compound, space group, system, theory, ionization potential [eV]
cesium palladium sulfide Cs₂PdS₂, "Cmc2₁, No. 36", "(1 0 0) surface plane, 3.7 Å thick", HSE12+SOC, 4.13
ordered Ga₀.₂Al₀.₈As(1 0 0) surface, "I4̄m2, No. 119", 8.0 Å thick, HSE06, 5.77